Calculated properties

We ran DFT (PBE) on LiPZr2O6 (P4/mmm, tetragonal) and found that its density is 3.815 g/cc, its ⟨dNN⟩ is 2.202 angstrom, its unit-cell edge length a is 4.090 angstrom, its length of lattice vector c is 8.233 angstrom and its avg. NN distance at the P site (12 neighbors) is 2.753 angstrom.
We ran Vashishta (force field) on β-tridymite SiO2 (P63/mmc) (+1.2% biaxial strain in the (0001) plane) and found that its total energy per atom referenced to zero strain is 1.424 meV atom⁻¹ and its mean in-plane stress σ∥ (positive = tensile) is 1.097 GPa.
We ran PBE+U on Li5Ni2Fe5O12 (C2) and found that its maximum site-projected spin moment is 4.260 μB.
We ran DFT-LDA on ordered Ge0.5Sn0.5Se0.5Te0.5 (P-6m2, hexagonal) and found that its calculated electronic band gap is 0.21 eV.
We ran PBE+D4 on In2SeS (P-6m2) and found that its mean atomic volume is 27.6 Å³/atom.
When monoclinic hafnium(IV) oxide (P21/c, monoclinic) is calculated with DFT (PBEsol), the frequency of the lowest Γ-point optical mode (negative values denote imaginary frequencies) is 118.2 cm^-1 and the mean electronic dielectric constant ε∞ is 4.892. In the lab, HfO2 (phase not stated) shows an electronic permittivity of 4 (refractive index squared).
When LiIn intermetallic (Pm-3m, cubic) is calculated with MACE-MPA-0 (machine-learned potential) (remark: without LO-TO splitting), the highest Γ-point phonon frequency is 281 cm^-1.
We ran rev-vdW-DF2 on PbMgSSe (Pm, monoclinic) and found that its mean atomic volume is 24.8 Å³/atom.
We ran DFT (PBE) on A15 Zr3Au (-1% biaxial strain in the (110) plane) and found that its density is 9.374 g/cc, its ⟨dNN⟩ is 2.828 angstrom, its shortest Zr nearest-neighbour distance is 2.734 angstrom, its longest center-to-vertex distance in the Zr coordination polyhedron is 3.393 angstrom and its strain perpendicular to the (110) plane is 0.958 %.
When ordered TiGe0.25Si1.75 (C2, monoclinic) (+3% uniaxial strain along [001]) is calculated with PET-OMAD-S (machine-learned potential), the mean atomic volume is 14.3 Å³/atom.
We ran DFT (PBE) on LiCaAgAl intermetallic (F-43m, cubic) (remark: without LO-TO splitting) and found that its highest Γ-point phonon frequency is 306 cm^-1.
When ScInBN3 (P-3m1, trigonal) is calculated with DFT (PBE), the mean atomic volume is 10.0 Å³/atom.
We ran GLLB-SC on MgCdHF3 (Cmcm) (remark: doubtful) and found that its harmonic average of the effective mass of holes over crystal directions is 2.128 m0.
When elemental bismuth-IV (Cmce, orthorhombic) (+1% biaxial strain in the (100) plane) is calculated with DFT (PBEsol) (remark: doubtful), the total energy per atom referenced to zero strain is 1.363 meV atom⁻¹.
When lanthanum orthotantalate (P-4m2, tetragonal) is calculated with HSE06 hybrid DFT, the calculated electronic band gap is 3.56 eV.
We ran DFT (PBEsol) on Sn2ZrSiGe4 (Pm, monoclinic) and found that its heat of formation is 0.21 eV atom⁻¹.